cubic Sn (elemental tin) (space group Fd3̄m), at a pressure of 8 GPa by TPSS => K0 73 GPa [measured: Sn (α (diamond cubic), Fd-3m) at ambient pressure: bulk modulus = 42.6 GPa]
cubic strontium titanium trioxide, biaxially strained by -1.6% in the (001) plane by GGA-PBE => computed bandgap 1.79 eV [measured: unstrained SrTiO3 (perovskite, Pm-3m): band gap = 3.25 eV (indirect)]